First-principles data

compound; symmetry; theory; minimum hydrogen–carbon bond distance d_min [angstrom]; minimum carbon–oxygen bond distance d_min [angstrom]; minimum nitrogen–carbon bond distance d_min [angstrom]; shortest C–C distance [angstrom]; minimum nitrogen–platinum bond distance d_min [angstrom]
C18H12N2O2Pt; P21/c; r2SCAN+rVV10; 1.08; 1.32; 1.33; 1.37; 1.99